the gas-phase dissociation BH(OH)⁻ → BH⁻ + OH | ωB97M-V//ωB97X-D3(BJ) (remark: not checked against measurements) | ΔE of dissociation at 0 K 5.52 eV
the gas-phase dissociation (SiMe2OMe)2O⁻ (in loosely held pieces) → CH3OSi(CH3)2OSi(CH3)2OCH2 + H⁻, parent molecule: 1,3-dimethoxytetramethyldisiloxane | ωB97M-V//ωB97X-D3(BJ) (remark: not checked against measurements; the ion is at best metastable) | ΔE of dissociation at 0 K 2.87 eV
H⁺ elimination from HCOCl⁺ in vacuum to yield ClCO | ωB97M-V//ωB97X-D3(BJ) (remark: not checked against measurements) | ΔE of dissociation at 0 K 5.99 eV
dissociation of gas-phase ZnH(OH)⁺ into Zn(OH)⁺ and H | ωB97M-V//ωB97X-D3(BJ) (remark: not checked against measurements) | ΔE of dissociation at 0 K 1.53 eV
gas-phase dissociation CuCp(PH3)⁺ → CuCp + PH3⁺ | ωB97M-V//ωB97X-D3(BJ) (remark: not checked against measurements) | ΔE of dissociation at 0 K 4.32 eV
dissociation of gas-phase SnClBr₂⁺ into SnClBr⁺ and Br | ωB97M-V//ωB97X-D3(BJ) (remark: not checked against measurements) | ΔE of dissociation at 0 K 2.63 eV
the gas-phase dissociation MoOCl(OtBu)⁻ → MoO(OtBu) + Cl⁻ | ωB97M-V//ωB97X-D3(BJ) (remark: not checked against measurements) | ΔE of dissociation at 0 K 2.39 eV
W(CO)₃⁺ formation via neutral loss of NH₃ from W(CO)₃(NH₃)⁺ in the gas phase | ωB97M-V//ωB97X-D3(BJ) (remark: not checked against measurements; far from the other functionals) | ΔE of dissociation at 0 K 2.42 eV
the gas-phase dissociation SnH3(CF3)⁺ → SnH3 + CF3⁺ | ωB97M-V//ωB97X-D3(BJ) (remark: not checked against measurements) | ΔE of dissociation at 0 K 1.90 eV
TiCl(NH₃)⁻(g) → TiCl⁻(g) + NH₃(g) | ωB97M-V//ωB97X-D3(BJ) (remark: not checked against measurements; spin-contaminated) | ΔE of dissociation at 0 K 0.55 eV
gas-phase reaction TeO₂Br₂⁻ → TeO₂Br + Br⁻ | ωB97M-V//ωB97X-D3(BJ) (remark: not checked against measurements) | ΔE of dissociation at 0 K 2.14 eV
SiF(NH₂)₂⁻(g) → SiF(NH₂)⁻(g) + NH₂(g) | ωB97M-V//ωB97X-D3(BJ) (remark: not checked against measurements) | ΔE of dissociation at 0 K 3.97 eV
dissociation of gaseous B(CF₃)₃⁻ into B(CF₃)₂ and CF₃⁻ | ωB97M-V//ωB97X-D3(BJ) (remark: not checked against measurements) | ΔE of dissociation at 0 K 5.24 eV
the gas-phase dissociation ZrCl3(OtBu)⁺ → ZrCl2(OtBu) + Cl⁺ | ωB97M-V//ωB97X-D3(BJ) (remark: not checked against measurements) | ΔE of dissociation at 0 K 8.06 eV
gas-phase dissociation BHMe⁻ → BH + CH3⁻ | ωB97M-V//ωB97X-D3(BJ) (remark: not checked against measurements) | ΔE of dissociation at 0 K 3.55 eV
GaF(OH)⁺ → OH⁺ + GaF (gas phase) | ωB97M-V//ωB97X-D3(BJ) (remark: not checked against measurements) | ΔE of dissociation at 0 K 6.30 eV
the gas-phase dissociation SiF3O⁻ → SiF3 + O⁻ | ωB97M-V//ωB97X-D3(BJ) (remark: not checked against measurements) | ΔE of dissociation at 0 K 7.95 eV
gas-phase dissociation In(O)Me⁻ → InMe⁻ + O | ωB97M-V//ωB97X-D3(BJ) (remark: not checked against measurements) | ΔE of dissociation at 0 K 3.98 eV
the gas-phase dissociation iPrCp⁺ (rearranged) → C8H10 (SMILES CC(C)C1=CC=C[C]1) + H⁺, parent molecule: isopropylcyclopentadienyl radical | ωB97M-V//ωB97X-D3(BJ) (remark: not checked against measurements) | ΔE of dissociation at 0 K 11.29 eV
the gas-phase dissociation Ta(NtBu)(NH2)2⁺ → Ta(NH2)2⁺ + NtBu | ωB97M-V//ωB97X-D3(BJ) (remark: not checked against measurements; a ground state's spin is unsure) | ΔE of dissociation at 0 K 6.04 eV
gas-phase dissociation RuCpCl(CO)⁺ → RuCp(CO) + Cl⁺ | ωB97M-V//ωB97X-D3(BJ) (remark: not checked against measurements) | ΔE of dissociation at 0 K 9.17 eV
the gas-phase dissociation SiF3(NH2)⁺ → SiF3⁺ + NH2 | ωB97M-V//ωB97X-D3(BJ) (remark: not checked against measurements) | ΔE of dissociation at 0 K 3.48 eV
gas-phase dissociation Zr(NH2)2(NMe2)⁻ → Zr(NH2)(NMe2)⁻ + NH2 | ωB97M-V//ωB97X-D3(BJ) (remark: not checked against measurements) | ΔE of dissociation at 0 K 4.13 eV
gas-phase dissociation SnPhCl3⁺ → SnPhCl2⁺ + Cl | ωB97M-V//ωB97X-D3(BJ) (remark: not checked against measurements) | ΔE of dissociation at 0 K 1.74 eV